Simulation summary

* GeSi5N8 [Pm], O substituting for N (site 6 of 8), 1 in 16: GFN1-xTB (tight binding) theoretical gap between filled and empty levels 0.000 eV